## BeF2 (space group Ia-3d)
r2SCAN0 results
calculated bandgap energy: 11.73 eV

## Ba6Ni3Sc2IrO18 (space group P3m1)
r2SCAN+U results
calculated bandgap energy: 0.54 eV